| Crystal | Space group | System | Theory | Remark | Result |
|---|---|---|---|---|---|
| Ir | Fm3̄m | In on Ir's site at the 1/2⟨110⟩ 60° dislocation, b = 1/2⟨110⟩, ξ ∥ ⟨110⟩, (111) glide plane, defect repeated periodically every 8.1 Å along the line | RPBE on PBEsol geometries | the same calculation in r2SCAN missed its lab check in other metals | defect–dislocation binding energy, positive for attraction 1.06 eV |
| GaAs | F-43m | Fe on Ga's site at the As core of the 90° Shockley partial, Burgers vector 1/6⟨112⟩, line along ⟨110⟩, glide plane (111), core structure: glide set, with the double-period reconstruction, one defect per 16.0 Å of line | HSE06 on r2SCAN geometries | the same calculation in r2SCAN missed its lab check in Si; includes the potential of a charged line, which depends on the cell | binding energy to the dislocation (positive = attractive) at a Fermi level 0.25 eV above the VBM 0.65 eV; binding energy to the dislocation (positive = attractive) at a Fermi level 1.11 eV above the VBM 0.76 eV |